First-principles data

According to r²SCAN, W5Ru3 (space group Pm) (on the lattice of W5Mo3) has a density of states within about 0.2 eV of the Fermi energy of 0.853 states/eV per atom. At the HSE level, tetragonal PtAlSi (space group P4/nmm) shows a density of states within about 0.2 eV of the Fermi energy of 0.280 states/eV per atom. At the HSE12 level, NbVSi (space group P4/nmm) shows a density of states within about 0.2 eV of the Fermi energy of 0.328 states/eV per atom. According to MS1, tetragonal Ti₃NbC₂N₂ (space group P4mm) has a density of states within about 0.2 eV of the Fermi energy of 0.365 states/eV per atom.